* Rh(111) slab, initially bare, with Br surface coverage of 1.3 atoms per square nanometre, lateral cell area of 0.75 nm²: rev-vdW-DF2//r²SCAN+rVV10 (remark: its electronic state is in doubt; r2SCAN+rVV10 missed its lab check on level shifts; r2SCAN+rVV10's magnetism here may be an artefact) electron work function 5.21 eV, work function change relative to the unmodified surface -0.24 eV